Formula & Symmetry & System & Functional & Remark & Result \\
\hline
orthorhombic Ag$_2$CS$_3$ & Cmc2$_1$, #36 & - & r²SCAN & - & calculated band-gap energy 0.50 eV \\
CrMnTe2 & P-3m1 & (11-20) surface, 4.1 Å film & GGA-PBEsol & - & ⟨d$_{NN}$⟩ 2.675 Å; geometric slab thickness excluding atomic radii 2.790 Å; shortest nearest-neighbor distance 2.670 Å \\
Ir2PdZnB2 & Cc & - & PET-MAD-S 1.6 (machine-learned potential) & - & E$_{form}$ -0.37 eV atom⁻¹ \\
NiCO3 & R-3c & - & r²SCAN & not the ground state & magnetic moment per atom 0.40 μ_B/atom \\